DFT results

Ru2Al3 (space group I4/mmm), W substituting for Ru, 1 in 10 by r2SCAN → lattice constant a 3.092 Å, lattice constant c 14.37 Å, mean distance from the doped site to its 14 nearest neighbours 2.830 Å, change in volume per atom 1.650 %
Y₂C (001) (space group Fd3̄m), 7.7 Å film by MS0 (remark: doubtful: it includes the strain energy of another functional's geometry) → surface energy 0.88 J/m2
MgAg₆Bi (space group P6̄m2), neutral Bi on the Ag site (site 2 of 2), 24-atom cell, from the pure elements by vdW-DF-cx (remark: doubtful: it includes the strain energy of another functional's geometry) → defect formation energy 0.27 eV
Ta₂W₂Mo (0001) (space group R3̄m), 13.7 Å film by PBEsol → work function 3.84 eV